* amorphous SiO2 surface with an OH density of 4.1 nm⁻², reaction O-H* + Hf(NMe2)4 → O-Hf(NMe2)3* + HNMe2 (Hf(NMe2)4 = tetrakis(dimethylamido)hafnium) at a full inhibitor layer of pivalic acid (bound by tBuCOOH + OH* → C5H9O2* + H2O; 2.8 per nm²), 1.45 nm² cell: rev-vdW-DF2//r2SCAN+rVV10 (remark: not checked against measurements; an unconfirmed saddle; one patch of a glass that a learned potential made; the slab has a lower form) TS energy relative to separated reactants -0.05 eV, reaction barrier from the adsorbed state 0.66 eV
* gaseous TiCl2(OMe)2, name: dichlorodimethoxotitanium: ωB97M-V without VV10//ωB97X-D3(BJ) (remark: not checked against measurements) α_iso (static, electronic) 15.3 Å^3
* lone Ru adatom on an Mg-doped Ru(0001) surface (1/4 of top-layer sites substituted): transition-state theory on PBEsol (remark: not checked against measurements; the added element's arrangement is assumed; the prefactor is assumed, and may be tenfold off) exchange rate per path with a surface atom at 25 °C 7e-29 s⁻¹, exchange rate per path with a surface atom at 100 °C 1.1e-20 s⁻¹, exchange rate per path with a surface atom at 250 °C 2.4e-11 s⁻¹, exchange rate per path with a surface atom at 400 °C 3.7e-06 s⁻¹
* gas-phase reaction Si2Cl6 → SiCl3 + SiCl3: PBE0-D3(BJ) Si-Si distance to the leaving ligand in the reactant 2.329 Å, total Mayer-Wiberg bond order to the leaving ligand 0.79, relaxed force constant of the cleaved bond, before cleavage 182 N/m, Bader fragment charge of the leaving ligand before dissociation 0.00 e, electronic bond dissociation energy without fragment relaxation 314 kJ mol⁻¹
* 4H-silicon carbide, interstitial P atom, 4H polytype, charge +1, no free-carrier scattering, 1e20 defects/cm³, averaged over directions: HSE06 (partly with r2SCAN force constants) + T-matrix and Boltzmann transport (remark: the same calculation in r2SCAN missed its lab check on dopants that give free carriers; the defect's scattering is probably a little low; from a small supercell, whose images affect the defect strongly) drop in κ_lat at T = 300 K 66 %, Δ(1/κ) at 300 K 4.1 m K/kW
* beta-Si3N4 (P63/m), N on Si's site, net spin 0 μB at charge -3 and 1 μB at charge -4, in a metastable form at charge -3: DD-r2SCAN (remark: a lower electronic state was found; one charge is never the lowest (negative U); the same atoms are lower as another defect; an unsure charge correction; from an extrapolated curve; such values missed their lab check) relaxation energy in charge state -4, from the equilibrium geometry of charge state -3 4.02 eV
* NaCl-type Al0.83Sc0.17N with Y substituting 12.5% of the cations, stress-free, one quasi-random Al34Sc8Y6N48 cell: r2SCAN meta-GGA (remark: the same calculation in r2SCAN+rVV10 missed its lab check) energy referenced to the wurtzite polymorph 267.4 meV per formula unit
* clean monoclinic HfO2(-111), ordered monolayer of the thiol C11H24S (R-SH → RS* + H*, R = undecyl, H* on a surface anion), 4.58 molecules per nm², 2 per cell: rev-vdW-DF2 (remark: protons moved, so the layer isn't quite the equation's product) number of gauche defects in the tails 0 per cell, ⟨N_bonds⟩ (molecule–surface) 1 per molecule, mean bond length between adsorbate S and surface Hf 2.75 Å
* bare rutile TiO2(110), etch step *OH + *OH → *O + H2O(g) (H2O forming from OH and a neighbouring OH; once the site has reacted with 2 HF), 1.15 nm² cell: HSE06-D3(BJ)//r2SCAN+rVV10 (remark: not checked against measurements; a better way to the gas may need less; sensitive to the slab's thickness) desorption energy of the gaseous reaction product 1.59 eV
* SF4 adsorbed on bare Si(100), with buckled dimers (p(2×2)), coverage 0.85 per nm², intact: r2SCAN+rVV10 (remark: at best metastable, as a reacted form is lower in r2SCAN+rVV10) shortest S-Si bond length between adsorbate and surface 2.32 Å, largest Δd(S-F) on adsorption 0.062 Å
* antipolar orthorhombic (Pbca) HfO2 with Si on 6.25% of the cation sites, with the dopants filling adjacent cation planes in turn, normal to the polar phase's c axis, stress-free, Hf30Si2O64 cell: DFT-LDA (remark: not checked against measurements) relative energy (polar Pca2_1 phase = 0) 12.9 meV per formula unit
* single Ir adatom at an A-type step on Ir(111) with Sn in every other edge site: transition-state theory on RPBE with r2SCAN+rVV10's prefactor (remark: the same calculation in r2SCAN+rVV10 missed its lab check on barriers; the adatom is metastable, as it's lower once it enters or rearranges the surface; the added element's arrangement is assumed) single-path rate of terrace migration by hopping at 25 °C 2e+06 s⁻¹, single-path rate of terrace migration by hopping at 100 °C 3.3e+07 s⁻¹, single-path rate of terrace migration by hopping at 250 °C 8e+08 s⁻¹, single-path rate of terrace migration by hopping at 400 °C 4.7e+09 s⁻¹
* Si0.5Ge0.5(100)-(2×1) with one F per dimer atom, etch step (*Ge)(*GeF)(*Si)SiF + F2(g) → (*Ge)(*Si)SiF2 + *GeF2 (F2 breaking the Si-Ge dimer bond), at a site where one Si atom starts bonded to F at 1.59, Si at 2.36, Ge at 2.39, Ge at 2.47 Å, 1.22 nm² cell: ωB97M-V//r2SCAN+rVV10 (remark: not checked against measurements; one random arrangement of the alloy) energy of reaction, separated reactants to product -7.87 eV
* Si46N32C26H28 model of a-SiCN:H at 21 at% H, one N2 molecule, at one cell's bottleneck, centred 1.21 Å from the nearest atom of the undisturbed glass, closest contact N to H 1.93 Å: r2SCAN on r2SCAN+rVV10 geometries (remark: not checked against measurements; the glass is a bond-switching model; for the intact gas, which may also react with the glass; the gas only turns or shifts at the saddle; the gas is partly an ion, which semilocal DFT favours) bottleneck energy of the easiest permeation path through the glass, relative to the permeant in vacuum 4.74 eV, activation energy for diffusion, from the most stable site to the top of the easiest path through the glass 4.68 eV
* scandium trialuminide (No. 221), Pd incorporated on the Sc sublattice: r2SCAN meta-GGA (remark: not checked against measurements) relative formation energy of Pd (most stable site = 0) under extreme Al-rich conditions, at which a native defect forms at no energy cost 0.00 eV, relative formation energy of Pd (most stable site = 0) under extreme Sc-rich conditions, at which a native defect forms at no energy cost 3.41 eV, relative formation energy of Pd (most stable site = 0) at chemical potentials midway between the two limits 1.68 eV
* CH3C(C)C* → CH3CC* + C* on Rh(111): RPBE//rev-vdW-DF2 activation barrier relative to the adsorbed reactant 1.09 eV
* copper dialuminide(111) surface (No. 140), outer planes as cut: Al/Al2/Al/Cu2 at depths of 0.0/0.6/1.2/1.4 Å, axes: 6.0 × 6.0 × 4.9 Å: rev-vdW-DF2 (remark: not checked against measurements) surface energy per unit area (at mid-range chemical potentials) 1.3 J/m2, surface energy per unit area (Al-poor limit) 1.3 J/m2, surface energy per unit area (Al-rich limit) 1.3 J/m2
* an O vacancy in amorphous Ga-Zn oxide (Ga:Zn = 1:5), 150-atom sample no. 7: DD-PBE0 (remark: a learned potential made the glass; not checked against measurements; corrected for the glass's own relaxation) +2/0 transition level depth below the conduction band edge, from the global-minimum site of each charge state 0.31 eV
* low-density amorphous InGaZnO4 (5.24 g/cm³), Ga atom (neighbours O at 1.83, 1.83, 1.86 and 1.88 Å; nearest metal Ga at 2.97 Å; 3.51 Å from the defect) at interstitial H (charge +1; as a hydroxyl; nearest metals In at 2.6 Å, Zn at 2.6 Å, Ga at 2.7 Å, In at 2.8 Å and Zn at 2.8 Å): HSE06 ΔSCF on r2SCAN geometries (remark: not checked against measurements; a learned potential made the glass; without the cell's charged background, about 0.2 eV higher per unit of positive charge) Ga 2p XPS binding energy shift vs. the mean over Ga atoms in the defect-free film 0.19 eV
* (111) facet of MgO, hydroxylated to 13.1 bridging OH per nm², Hf atom (bonded to 4 Cl, and to 3 O of the surface) of intact adsorbed HfCl4, coverage 1.09 per nm²: PBEsol ΔSCF on r2SCAN+rVV10 geometries (remark: not checked against measurements; less sure for a transition metal in a compound) XPS chemical shift of Hf 4f7/2 vs. Hf bonded to 4 Cl in HfCl4(g) -4.43 eV
* pair of neutral N and Ir atoms in vacuum, lowest electronic state found, relative to the separate atoms: scalar-relativistic PBE0 (remark: not checked against measurements; lacks spin-orbit coupling, which matters here) pair interaction energy at an interatomic distance of 1.4 Å -3.602 eV, pair interaction energy at an interatomic distance of 1.5 Å -5.046 eV
* carbon-doped oxide (SiCOH) with one CH3 for every three Si (amorphous Si30C10O55H30 model), reaction Si-O + HF → Si-F + H-O of one molecule with one Si-O bond, at one 1.61 Å bond picked as typical, with the attacked Si bonded to 4 O, and the leaving O to 2 Si at an angle of 132° to the bond: r2SCAN+rVV10 (remark: this method missed its lab check on reaction energies; the glass is a bond-switching model) product-state energy with the free molecule plus empty glass as the zero of energy (negative = more stable) 0.13 eV
* V_O in amorphous In-Zn-O (In:Zn = 1:1 at. ratio), 162-atom sample no. 3: HSE06 hybrid DFT (remark: a learned potential made the glass; not checked against measurements) percolation threshold energy for long-range hopping above the most stable site, charge state +2 1.03 eV
* the gas-phase oxidative addition Ru(CO)3 + H2O → RuH(OH)(CO)3: r2SCAN-D4//ωB97X-D3(BJ) (remark: the same calculation in ωB97M-V missed its lab check on transition metals' reaction enthalpies) Δ_rH(298 K) -125.3 kJ mol⁻¹